## tetragonal CdS (space group #136), (110) slab, slab thickness = 17.5 Å
DFT (PBEsol) results
remark: doubtful
electron work function: 4.82 eV
observed: CdS (wurtzite, P63mc): work function = 4.4 eV (n-type)